DFT (r2SCAN) gives Be2GeSiP4 [I-4] a formation energy of -0.39 eV atom⁻¹.
DFT (r2SCAN) gives NdBe2BN3H [P-62c, No. 190] a formation energy of -1.12 eV atom⁻¹.
DFT (r2SCAN) predicts that Sr2Ca7(O2)(OH)16 [C2/m, No. 12] has a formation energy of -1.99 eV atom⁻¹.
DFT (r2SCAN) gives MoSn15Ge31Si16As [P1, No. 1] a formation energy of 0.07 eV atom⁻¹.